ordered Hf₀.₄Zr₀.₆C (R3̄m) by MACE-MPA-0 (machine-learned potential) -> lowest ω_opt(Γ) (< 0 if imaginary) 88.24 cm-1